Q: What does PBEsol give for Ni₂AlO₄ [I4₁/amd]?
A: The density of states within about 0.4 eV of the Fermi level is 0.532 states/eV per atom, the spin polarisation near the Fermi level is 77.53 % and the largest spin moment on one atom is 1.187 μB.

Q: What does r2SCAN give for a neutral Al vacancy in Co₂CuAl₂ [R3̄m] (supercell size: 35 atoms)?
A: The density of states within about 0.4 eV of the Fermi level is 0.616 states/eV per atom, the spin polarisation near the Fermi level is -41.30 %, the net spin moment of the cell is 20.93 μB and the largest spin moment on one atom is 1.726 μB.

Q: What does r2SCAN give for a neutral Pd antisite on the Al site in Pt₂PdAl [P4/mbm] (supercell size: 32 atoms)?
A: The density of states within about 0.4 eV of the Fermi level is 0.701 states/eV per atom.

Task: estimate the PBEsol result for a neutral Au vacancy (site 3 of 5) in Au₁₂AgZn₃ [P4/mmm] (supercell size: 32 atoms).
Answer: density of states within about 0.4 eV of the Fermi level 0.296 states/eV per atom

Q: What does TM give for Co replacing Ni in Ba₃CaNi [R3̄m] (1 in every 7 substituted)?
A: The density of states within about 0.4 eV of the Fermi level is 0.921 states/eV per atom.

Q: What does r2SCAN give for Ga replacing Ge in Sc₂V₂Ge₂N [I4/mmm] (1 in every 10 substituted) (remark: doubtful: the cells may differ in a second way, such as a distortion that only some of them made, so their differences needn't come from the stated change)?
A: The density of states within about 0.4 eV of the Fermi level is 0.730 states/eV per atom.

Q: What does PBEsol give for Al2PSb [R-3m]?
A: The density of states within about 0.4 eV of the Fermi level is 0.344 states/eV per atom.

Q: What does HSE06 give for La replacing Mo (12-fold site) in Mo₃B₂ [P4/mbm] (1 in every 18 substituted)?
A: The density of states within about 0.4 eV of the Fermi level is 0.446 states/eV per atom.

Task: estimate the r2SCAN result for W replacing Ti in TiFe₃C [Pm3̄m] (1 in every 8 substituted).
Answer: density of states within about 0.4 eV of the Fermi level 0.567 states/eV per atom

Q: What does HSE06 give for a neutral Sn vacancy in Ti₅In₂Sn [I4/mmm] (supercell size: 40 atoms)?
A: The density of states within about 0.4 eV of the Fermi level is 0.725 states/eV per atom.

Task: estimate the PBEsol result for Si substituting for Au in AuIn2 [Fm-3m] (1 in 8).
Answer: density of states within about 0.4 eV of the Fermi level 0.342 states/eV per atom

Q: What does HSE06 give for La substituting for Nb in Nb3Au [Pm-3n] (4.17% La)?
A: The density of states within about 0.4 eV of the Fermi level is 0.804 states/eV per atom.

Q: What does r2SCAN give for WAl₂ [Fmmm]?
A: The density of states within about 0.4 eV of the Fermi level is 0.739 states/eV per atom.

Q: What does HSE06 give for HfMoSi [P31m]?
A: The density of states within about 0.4 eV of the Fermi level is 0.659 states/eV per atom.

Task: estimate the r²SCAN+rVV10 result for a neutral As vacancy in Co₃NiAs₃S₅ [R3] (supercell size: 24 atoms).
Answer: density of states within about 0.4 eV of the Fermi level 0.303 states/eV per atom, spin polarisation near the Fermi level 51.63 %, net spin moment of the cell 2.995 μB and largest spin moment on one atom 1.206 μB

Q: What does PBEsol give for the neutral He interstitial in BaCuO₂ [P3₁21] (supercell size: 36 atoms)?
A: The density of states within about 0.4 eV of the Fermi level is 0.569 states/eV per atom.

Q: What does HSE06 give for Tl replacing Al (12-fold site) in ScMn₄Al₈ [C2/m] (1 in every 16 substituted)?
A: The density of states within about 0.4 eV of the Fermi level is 0.330 states/eV per atom.

Task: estimate the HSE06 result for Fe₅Pt₄Ni₄ [P1̄].
Answer: density of states within about 0.4 eV of the Fermi level 0.346 states/eV per atom, spin polarisation near the Fermi level -37.44 % and largest spin moment on one atom 3.440 μB

Q: What does HSE06 give for Pt replacing Rh in Y₃RhSi₃ [P1̄] (1 in every 4 substituted)?
A: The density of states within about 0.4 eV of the Fermi level is 0.438 states/eV per atom.

Q: What does PBEsol give for Na replacing Sr in Sr₂MgAg₃Bi₄ [C222] (1 in every 6 substituted)?
A: The density of states within about 0.4 eV of the Fermi level is 0.177 states/eV per atom.

Task: estimate the HSE06 result for Sc replacing Ta in Ta₃Ni [Pm3̄n] (1 in every 24 substituted).
Answer: density of states within about 0.4 eV of the Fermi level 0.616 states/eV per atom

Task: estimate the LAK result for HfTi₂ZrO [P4/mmm].
Answer: density of states within about 0.4 eV of the Fermi level 0.752 states/eV per atom

Q: What does mBEEF give for Ti2CuNiAl10 [Pm]?
A: The density of states within about 0.4 eV of the Fermi level is 0.554 states/eV per atom.

Task: estimate the OFR2 result for a neutral Ge antisite on the Pt site (site 3 of 3) in Ca₂Pt₄NiGe₃ [P4̄m2] (supercell size: 30 atoms).
Answer: density of states within about 0.4 eV of the Fermi level 0.590 states/eV per atom